Calculated properties

* SrMgPd2Hg (I-4m2): PET-MAD-S 1.6 (machine-learned potential) shear modulus (Hill average) 19.17 GPa, Young's modulus (Hill average) 52.56 GPa, elastic constant C11 80.43 GPa, elastic constant C12 50.62 GPa, elastic constant C13 64.31 GPa, elastic constant C33 109.8 GPa